When the chlorine-on-oxygen substitutional defect in InGaZnO4 (amorphous) (where the host O had one 1.97 Å bond to Zn and three bonds to In of 2.06, 2.20 and 2.21 Å) is calculated with r2SCAN meta-GGA (remark: a learned potential made the glass; not checked against measurements; one site in one model), the charge-state transition level (1+/1-) under the CBM is -0.63 eV.